Calculations on Co5Ni3Ge4 (#25) with SevenNet-l3i5 (machine-learned potential) (remark: doubtful: it relaxed to a cell whose proportions differ from the given one's by over 8%) yield a lowest optical phonon frequency at Γ (imaginary shown as negative) of -91.79 cm-1.
Calculations on ZrMo3Se3Te5 (#6) ((001) in-plane biaxial strain of +2.25%) with PBE+D3(BJ) yield a D(E) averaged from about 0.4 eV below to about 0.4 eV above EF of 0.484 states/eV per atom, a strain energy of 7.108 meV atom⁻¹ and a direction-averaged in-plane stress σip (positive for tension) of 2.427 GPa.
Calculations on HgZnS2 (#156) with DFT-LDA yield a Debye temperature (elastic) of 231.7 K.
With GFN1-xTB (tight binding), we obtain for hcp palladium (#194) a total energy with respect to the face-centered cubic phase of 12.17 meV atom⁻¹.
With DFT (PBE), we obtain for CdZnSeTe (#156) (uniaxial [1-100] strain of -3%) a strain energy of 4.331 meV atom⁻¹ and a uniaxial stress (tension positive) of -1.508 GPa.
With DFT-LDA, we obtain for GeSnO2 (#11) (remark: doubtful: it includes the strain energy of another functional's geometry) a formation energy from the elements of -1.43 eV atom⁻¹.
With DFT (r2SCAN), we obtain for ceric oxide (CeO2) (#141) a formation energy from the elements of -3.52 eV atom⁻¹. When CeO2 (fluorite, Fm-3m) is measured, the formation enthalpy is -260.2 kcal/mol, or -3.761 eV/atom (298 K).
With DFT (PBE), we obtain for rock-salt titanium(III) nitride (uniaxial [001] strain of +2%) a DOS(EF) of 0.419 states/eV per atom and a mean Fermi speed of 7.156 10⁵ m/s.
Calculations on TiVSi2 (#166) (lattice parameters set to TiTaSi2 values) with DFT (PBE) yield a D(E) averaged from about 0.2 eV below to about 0.2 eV above EF of 0.773 states/eV per atom and a mean Fermi speed of 2.543 10⁵ m/s.
Calculations on Ga3AlP4 (R3m) (at 3 GPa) with r2SCAN+rVV10 yield an average electron effective mass of 0.39 m_e.
Calculations on InAlN2 (#166) ((0001) in-plane biaxial strain of +0.5%) with HSE06@PBE yield a computed bandgap of 2.94 eV. In the lab, Al0.5In0.5N (alloy, wurtzite, P63mc) shows an optical gap of 2.56 eV (film, sputtered on sapphire, degenerate n-type 10^20-10^21 cm-3, Burstein-Moss shifted).
Calculations on Li2HOCl (#62) with LAK yield a computed direct band gap of 5.580 eV.